First-principles data

| compound | symmetry | case | functional | remark | result | experimental value |
|---|---|---|---|---|---|---|
| cadmium beryllium telluride (CdBe4Te5) | I-4 | - | r2SCAN | - | calculated bandgap 2.5 eV | - |
| Ag7CuGa8Se8S8 | P1 | - | r2SCAN | - | electronic contribution to the dielectric constant from r2SCAN 7.10 | - |
| calcium molybdenum oxide (Ca2MoO5) | C2 | - | r2SCAN | - | bulk modulus K 80 GPa | - |
| zirconium aluminum nitride (Zr4AlN2) | P63/mmc | - | r2SCAN | the magnetic order is undecided | maximum atomic magnetic moment μ_max 0.11 μ_B; magnetization 0.06 T; absolute value of the spin polarization at E_F 2 %; ferromagnetic stabilization energy relative to the lowest competing magnetic order 3 meV per magnetic atom | - |
| ST12 Ge | - | - | r2SCAN | - | theoretical density 5.77 g/cm^3; decomposition energy ΔE_d (compound minus competing phases) 177 meV/atom; cohesive energy (E_coh) 3.70 eV per atom | density 5880 kg/m³ (γ, tP12, metastable, decompressed from high pressure); Ge (Fd-3m): cohesive energy 374.5 kJ/mol, or 3.881 eV per atom (heat of sublimation) |
| Sm2B4O9 | P-1 | - | HSE06 | 4f levels left out | calculated minimum direct band gap 7.26 eV; calculated E_gap with SO coupling 7.22 eV | - |
| chalcopyrite BeGeP2 | - | - | HSE06 | - | minimum site-exchange energy of two unlike atoms 1.04 eV | - |
| (10-1) Zr6Sb2N surface | C2/m | - | r2SCAN | - | surface energy per unit area 1.7 J/m^2 | - |
| CdIn4As4Se | R3m | - | HSE06+D3 | - | calculated minimum direct band gap 0.58 eV; calculated E_gap with SO coupling 0.45 eV; theoretical density 5.75 g/cm^3; decomposition energy ΔE_d (compound minus competing phases) 10 meV/atom | - |
| Ca12Fe8HfZr7Si4O48 | P-1 | - | r²SCAN+U | - | shear modulus 65 GPa; Young's modulus 167 GPa | - |
| cadmium indium selenide (Cd3In2Se6) | R3 | - | r²SCAN+rVV10 | - | average volume per atom 29 A^3/atom | - |
| Ta4Ni9Cu3 | Pmm2 | - | r2SCAN | - | bulk modulus K 230 GPa | - |
| copper indium aluminum selenide (Cu2InAlSe4) | I-4 | (101)-oriented surface | HSE06, as a correction to r²SCAN+rVV10 | - | IP (HSE06, most stable facet) 5.79 eV; EA (HSE06) 4.29 eV | - |
| (01-15) eta-Hf3N2 surface | - | - | RPBE | - | O adsorption energy (RPBE) -3.33 eV | - |
| tantalum gallium nitride (Ta3Ga2N) | P4132 | (110)-oriented surface | BEEF-vdW, on RPBE's structures | - | adsorption energy ΔE_ads of CO calculated with the BEEF-vdW functional -2.33 eV | - |
| Ca-Pt-Zn compound CaPtZn2 | Cmcm | (041)-oriented surface | r2SCAN | - | electron work function 3.5 eV | - |
| yttrium scandium nitride (Y2ScN3) | P-3m1 | (10-12)-oriented surface | r²SCAN+rVV10 | - | semi-local DFT electron affinity (EA) 3.09 eV; semilocal ionization energy 3.51 eV | - |
| Lu-Pd-Bi compound Lu5Pd2Bi | I4/mcm | - | r²SCAN+rVV10 | - | ΔH_f -0.7 eV per atom | - |
| Y4Ti3SnO14 | R-3m | - | DD-RSH-CAM with spin-orbit coupling | - | calculated bandgap 6.0 eV | - |
| KSH | P21/m | - | r²SCAN+rVV10 | - | ΔH_f -0.9 eV per atom | KSH (R-3m): formation enthalpy -63.2 kcal/mol (298 K) |
| SrRhTeO6 | P312 | - | r²SCAN, with HSE06's ε∞ | - | maximum zone-center phonon frequency with LO-TO splitting 696 cm⁻¹ | - |
| Cu2InBS4 | I-4 | - | r2SCAN | - | electron effective mass in the lightest direction 0.24 m_e; m*_e along the heaviest axis 0.27 m_e; interband spacing to the next-higher band at the electron band edge 0.85 eV; smallest splitting between the lowest and next conduction bands near the conduction band minimum 0.77 eV; energy separation between the CBM and the opposite-spin conduction band edge 0.00 eV; hole effective mass in the lightest direction 1.35 m_e | - |
| Sc-Cu compound Sc5Cu2 | I4/mmm | (105)-oriented surface | r2SCAN | - | surface energy per unit area 1.4 J/m^2 | - |
| AlC3NS2Cl5 | P-1 | - | GW (G0W0 from r²SCAN) | - | calculated bandgap 2.2 eV | - |